First-principles data

- the gas-phase reaction La(NEtMe)3 + NH3 → La(NH2)(NEtMe)2 + HNEtMe: ωB97M-V//PBE0-D3(BJ) (remark: not checked against measurements; the saddle lies below the separated products; the reactants first form a complex; the barrier from the reactants' complex may be much higher) ΔH‡ (298 K), one step, relative to separated reactants -38.4 kJ mol⁻¹, one-step Gibbs free energy barrier at 298 K and 1 bar relative to the separated reactants 5 kJ mol⁻¹, one-step Gibbs free energy barrier at 500 K and 1 bar relative to the separated reactants 37 kJ mol⁻¹, one-step Gibbs free energy barrier at 700 K and 1 bar relative to the separated reactants 67 kJ mol⁻¹
- HfCl4 + H2O2 → Hf(OOH)Cl3 + HCl (gas-phase protonolysis): PW6B95-D3(BJ)//ωB97X-D3(BJ) (remark: the same calculation in ωB97M-V missed its lab check on activation energies; the saddle lies below the separated products) enthalpy of activation at 298 K (singlet pathway, from separated reactants) -0.8 kJ mol⁻¹
- gas-phase reaction Ge(NMe2)4 + H2O → Ge(NMe2)3(OH) + HNMe2: PBE0-D3(BJ) (remark: not checked against measurements; the barrier from the reactants' complex may be much higher) ΔH‡ (298 K), one step, relative to separated reactants 63.4 kJ mol⁻¹, ΔS^‡ of the elementary step at 298 K and 1 bar, vs. separated reactants -152 J/(mol K)
- gas-phase reaction PH2(NEt2) → PH3 + EtN=CHMe: CCSD(T)//PBE0-D3(BJ) (remark: not checked against measurements) single-step barrier height in enthalpy at 298 K 321.6 kJ mol⁻¹
- gas-phase reaction SiCl3(NHiPr) → SiHCl3 + HN=CMe2: ωB97M(2)//PBE0-D3(BJ) (remark: not checked against measurements) single-step barrier height in enthalpy at 298 K 285.7 kJ mol⁻¹
- gas-phase reaction ZnH(OEt) → ZnH2 + MeCHO: ωB97M-V//PBE0-D3(BJ) (remark: not checked against measurements) single-step barrier height in enthalpy at 298 K 138.7 kJ mol⁻¹, one-step Gibbs energy of the transition state relative to the reactants at 298 K and 1 bar 141 kJ mol⁻¹, one-step Gibbs energy of the transition state relative to the reactants at 500 K and 1 bar 141 kJ mol⁻¹, one-step Gibbs energy of the transition state relative to the reactants at 700 K and 1 bar 141 kJ mol⁻¹
- gas-phase oxygen atom transfer (OAT) reaction of RhCl(PF3) with N2O forming RhOCl(PF3) and N2: r2SCAN-D4//ωB97X-D3(BJ) (remark: the same calculation in ωB97M-V missed its lab check on activation energies) transition-state enthalpy relative to the separated reactants at 298 K for the triplet pathway 34.0 kJ mol⁻¹
- gas-phase reaction between MoF5 and CH3 yielding MoF4 and CH3F by abstraction: CCSD(T)//ωB97X-D3(BJ) (remark: the same calculation in ωB97M-V missed its lab check on activation energies; a large T1 diagnostic; its basis overbinds saddles with such heavy atoms, so the barrier is probably too low) transition-state enthalpy relative to the separated reactants at 298 K for the triplet pathway 60.2 kJ mol⁻¹
- Ti(CH3)Cl3 + HCl → TiCl4 + CH4 (gas-phase protonolysis): r2SCAN-D4//ωB97X-D3(BJ) (remark: the same calculation in ωB97M-V missed its lab check on activation energies) enthalpy of activation at 298 K (singlet pathway, from separated reactants) 33.1 kJ mol⁻¹
- the gas-phase reaction HfI4 + Si(OSiH3)3 → HfI3 + SiI(OSiH3)3, second reactant: a molecular model of an E′ centre, which is a threefold Si with an unpaired electron; surface modeled: silica: PBE0-D3(BJ)//ωB97X-D3(BJ) (remark: not checked against measurements; the saddle lies below the separated products; another of the model's groups binds in the highest saddle, which may lie too low; strong spin-orbit coupling is left out) Δ‡H at 298 K (doublet PES, referenced to separated reactants) -24.0 kJ mol⁻¹
- the gas-phase reaction Al(N(CH3)2)2(dmap) → AlH(N(CH3)2)(dmap) + CH3NCH2, dmap: 1-dimethylamino-2-propoxide: ωB97M(2)//PBE0-D3(BJ) (remark: the same calculation in ωB97M-V missed its lab check on main-group barriers) activation enthalpy of an individual reaction step at 298 K 215.6 kJ mol⁻¹
- gas-phase silylation Pt(MeCp)(CH3)3 + Si2H6 → Pt(MeCp)(SiH3)(CH3)2 + SiH3CH3: PBE0-D3(BJ)//ωB97X-D3(BJ) (remark: not checked against measurements; part of the path wasn't followed, so the barrier may be higher; a far lower saddle may exist) enthalpy of activation at 298 K (singlet pathway, from separated reactants) 137.2 kJ mol⁻¹
- gas-phase reaction Ru(EtCp)(dmpd) + H2 → Ru(EtCp)H + Hdmpd, dmpd: 2,4-dimethylpentadienyl: PBE0-D3(BJ) (remark: not checked against measurements; the saddle lies below the separated products; oxidative addition wasn't searched) ΔH‡ (298 K), one step, relative to separated reactants 170.4 kJ mol⁻¹, ΔS^‡ of the elementary step at 298 K and 1 bar, vs. separated reactants -112 J/(mol K)
- gas-phase reaction Si(CH3)3(OH) → Si(CH3)2(O) + CH4: PBE0-D3(BJ) (remark: the same calculation in ωB97M-V missed its lab check on main-group barriers) activation enthalpy of an individual reaction step at 298 K 251.8 kJ mol⁻¹, single-step activation entropy at 298 K and 1 bar -1 J/(mol K)
- gas-phase reaction Si(CH3)2(N(CH3)2)2 + HOSiH2OSiH2OH → Si(CH3)2(N(CH3)2)(OSiH2OSiH2OH) + HN(CH3)2, path: proton relay through the neighboring OH; second reactant: a molecular model of a pair of neighbouring silanols; surface modeled: silica: r2SCAN-D4//ωB97X-D3(BJ) (remark: not checked against measurements; the direct proton transfer may be lower; a far lower saddle may exist) enthalpy of activation at 298 K (singlet pathway, from separated reactants) 51.4 kJ mol⁻¹
- the gas-phase protolysis MoOF4 + HI → MoOF3I + HF: PBE0-D3(BJ)//ωB97X-D3(BJ) (remark: the same calculation in ωB97M-V missed its lab check on activation energies; part of the path wasn't followed, so the barrier may be higher) enthalpy of activation at 298 K (singlet pathway, from separated reactants) 49.0 kJ mol⁻¹
- gas-phase reaction SeH(OMe) → Se + MeOH: PBE0-D3(BJ) (remark: not checked against measurements; the products need a change of spin) single-step barrier height in enthalpy at 298 K 164.7 kJ mol⁻¹, single-step entropy of activation, ΔS‡, at 298 K and 1 bar -5 J/(mol K)
- Rh(CH2CHCH2)(CO)2 + CH3CH2I → Rh(CH2CHCH2)(C2H5)I(CO)2 (gas phase, oxidative addition): ωB97M-V//ωB97X-D3(BJ) (remark: this method missed its lab check on activation energies; backside and radical paths weren't searched) enthalpy of activation at 298 K (singlet pathway, from separated reactants) 145.1 kJ mol⁻¹
- gas-phase reaction Al(CH3CH(CH3)O)(CH3)2 + B(OH)(OSiH3)2 → Al(OB(OSiH3)2)(CH3CH(CH3)O)(CH3) + CH4, second reactant: a molecular model of boron's hydroxyl; surface modeled: silica: PW6B95-D3(BJ)//ωB97X-D3(BJ) (remark: not checked against measurements) enthalpy of activation at 298 K (singlet pathway, from separated reactants) -18.6 kJ mol⁻¹
- gas-phase reaction SiFI3 → SiFI + I2: r2SCAN+rVV10//PBE0-D3(BJ) (remark: the same calculation in ωB97M-V missed its lab check on main-group barriers; the saddle lies below the separated products) activation enthalpy of an individual reaction step at 298 K 283.7 kJ mol⁻¹
- InCl3 + HI → InCl2I + HCl (gas-phase protonolysis): r2SCAN-D4//ωB97X-D3(BJ) (remark: the same calculation in ωB97M-V missed its lab check on activation energies; the saddle lies below the separated products) enthalpy of activation at 298 K (singlet pathway, from separated reactants) -34.7 kJ mol⁻¹
- gas-phase reaction Zr(OEt)4 → Zr(OH)(OEt)3 + C2H4: ωB97M-V//PBE0-D3(BJ) (remark: not checked against measurements) single-step barrier height in enthalpy at 298 K 276.9 kJ mol⁻¹, one-step Gibbs energy of the transition state relative to the reactants at 298 K and 1 bar 271 kJ mol⁻¹, one-step Gibbs energy of the transition state relative to the reactants at 500 K and 1 bar 266 kJ mol⁻¹, one-step Gibbs energy of the transition state relative to the reactants at 700 K and 1 bar 261 kJ mol⁻¹
- gas-phase reaction BiPh3 + HF → BiPh2F + C6H6: ωB97M-V//PBE0-D3(BJ) (remark: not checked against measurements; the barrier from the reactants' complex may be much higher) ΔH‡ (298 K), one step, relative to separated reactants 70.2 kJ mol⁻¹, one-step Gibbs free energy barrier at 298 K and 1 bar relative to the separated reactants 113 kJ mol⁻¹, one-step Gibbs free energy barrier at 500 K and 1 bar relative to the separated reactants 143 kJ mol⁻¹, one-step Gibbs free energy barrier at 700 K and 1 bar relative to the separated reactants 173 kJ mol⁻¹
- gas-phase oxidative addition MoCp2 + H2O → MoHCp2(OH): ωB97M-V//ωB97X-D3(BJ) (remark: this method missed its lab check on activation energies) enthalpy of activation at 298 K (singlet pathway, from separated reactants) 59.0 kJ mol⁻¹
- gas-phase reaction TaMe5 + HF → TaMe4F + CH4: ωB97M-V//PBE0-D3(BJ) (remark: not checked against measurements; the reactants first form a complex; the barrier from the reactants' complex may be much higher) ΔH‡ (298 K), one step, relative to separated reactants -11.9 kJ mol⁻¹, one-step Gibbs free energy barrier at 298 K and 1 bar relative to the separated reactants 32 kJ mol⁻¹, one-step Gibbs free energy barrier at 500 K and 1 bar relative to the separated reactants 61 kJ mol⁻¹, one-step Gibbs free energy barrier at 700 K and 1 bar relative to the separated reactants 90 kJ mol⁻¹
- Co(CO)2(NO) + H2O → CoH(OH)(CO)2(NO) (gas phase, oxidative addition): r2SCAN-D4//ωB97X-D3(BJ) (remark: the same calculation in ωB97M-V missed its lab check on activation energies; spin-contaminated) enthalpy of activation at 298 K (singlet pathway, from separated reactants) 99.7 kJ mol⁻¹
- NbBr5 + HI → NbBr4I + HBr (gas-phase protonolysis): PBE0-D3(BJ)//ωB97X-D3(BJ) (remark: the same calculation in ωB97M-V missed its lab check on activation energies) enthalpy of activation at 298 K (singlet pathway, from separated reactants) 7.7 kJ mol⁻¹
- the gas-phase abstraction RhCl(CO)2 + CH3 → Rh(CO)2 + CH3Cl: CCSD(T)//ωB97X-D3(BJ) (remark: the same calculation in ωB97M-V missed its lab check on activation energies; its basis overbinds saddles with such heavy atoms, so the barrier is probably too low) Δ‡H at 298 K (doublet PES, referenced to separated reactants) 35.2 kJ mol⁻¹
- gas-phase reaction TeH(NEtMe) → Te + HNEtMe: PBE0-D3(BJ) (remark: not checked against measurements; the products need a change of spin) single-step barrier height in enthalpy at 298 K 127.7 kJ mol⁻¹, single-step entropy of activation, ΔS‡, at 298 K and 1 bar -6 J/(mol K)
- reaction WOF4(g) + SiH4(g) → WO(SiH3)F3(g) + HF(g): CCSD(T)//ωB97X-D3(BJ) (ωB97X-V for some structures) (remark: not checked against measurements; its basis overbinds saddles with such heavy atoms, so the barrier is probably too low) enthalpy of activation at 298 K (singlet pathway, from separated reactants) 191.0 kJ mol⁻¹
- the gas-phase ligand exchange Rh(acac)(cod) + SiH2Cl2 → Rh(cod)Cl + SiH2ClOC(CH3)(CHC(CH3)(O)), acac: acetylacetonate, cod: 1,5-cyclooctadiene: PBE0-D3(BJ)//ωB97X-D3(BJ) (remark: not checked against measurements; the saddle lies below the separated products) enthalpy of activation at 298 K (singlet pathway, from separated reactants) 50.5 kJ mol⁻¹
- gas-phase reaction BiPh3 + H2O → BiPh2(OH) + C6H6: CCSD(T)//PBE0-D3(BJ) (remark: not checked against measurements; the barrier from the reactants' complex may be much higher) ΔH‡ (298 K), one step, relative to separated reactants 143.7 kJ mol⁻¹